Computed values

When a vacancy of O next to interstitial H in cubic Y2O3 (space group Ia-3) (charge -1) is calculated with r2SCAN (remark: leaves out electrons in basins with no nucleus), the Bader charge of Y (one atom 3.2 Å from the defect's centre) is 2.19 e, the Bader charge of O (one atom 3.3 Å from the defect's centre) is -1.48 e, the Bader charge of O (one atom 4.0 Å from the defect's centre) is -1.45 e, the Bader charge of Y (mean over 2 atoms 4.1 Å from the defect's centre) is 2.20 e, the Bader charge of O (one atom 4.2 Å from the defect's centre) is -1.45 e and the Bader charge of Y (one atom 4.2 Å from the defect's centre) is 1.95 e.